According to LDA (VWN), a (100)-oriented FePd₂Cu surface (No. 139) (t_film = 9.7 Å) has a DOS within ~0.2 eV of E_F of 0.791 states/eV per atom, a spin polarization near the Fermi level of -65.31 % and a highest spin moment of any atom of 3.227 μB.

At the sX-LDA level, a (100)-oriented slab of BaZrN₂ (t ≈ 10 Å, outermost Ba atoms replaced with Pb) shows a calculated minimum direct band gap of 1.911 eV.

At the HSEsol level, a (112̄0)-oriented HfTiN surface (No. 156) (t_film = 9.3 Å) shows a calculated VBM–CBM gap of 0.00 eV.

According to r²SCAN+SOC, ordered In₀.₂Ga₀.₈As₀.₂Sb₀.₈ (No. 44) (remark: doubtful: the gap is so narrow that the bands may be crossed or inverted) has a calculated VBM–CBM gap of 0.12 eV.

According to optPBE-vdW, a (001)-oriented FePt₂Ni₆ surface (No. 12) (t_film = 14.4 Å) has a net magnetic moment μ of 0.82 Bohr magnetons per atom.

According to sX-LDA, Rb₂PdSSe (No. 8) has a calculated VBM–CBM gap of 1.61 eV.

At the hybrid DFT (HSE06) level, Bi substituting for Te (site 1 of 2) in Ge4SSeTe2 (R3m) (1 in 8) shows a calculated largest spacing between adjacent energy levels near the Fermi level of 0.279 eV and a calculated HOMO-LUMO gap of 0.000 eV.

According to r²SCAN+SOC, a (110)-oriented Sr₆GeN₂ surface (No. 12) (t_film = 9.5 Å) (remark: doubtful: it includes the strain energy of another functional's geometry) has a surface energy σ of 0.44 J/m2.

According to PET-OMat-S (machine-learned potential), Sr2Ca2Si3GeN4 (Pm) has a Θ_D (elastic) of 403.3 K.

At the DFT (r2SCAN) level, Re substituting for Ga in chalcopyrite AgGaSe2 (I-42d) (1 in 8) shows an a of 5.994 angstrom, a length of lattice vector c of 11.08 angstrom, an average bond length at the dopant site (4 nearest neighbors) of 2.388 angstrom and a volume change per atom of 0.036 %.

At the DFT (LDA) level, CaPt₂Ga₂ (No. 129) (remark: doubtful: it includes the strain energy of another functional's geometry) shows a heat of formation of -0.88 eV per atom.

According to PET-OMat-S (machine-learned potential), SrCa2Mg2Ga2 (R-3m) has a heat of formation of -0.26 eV per atom.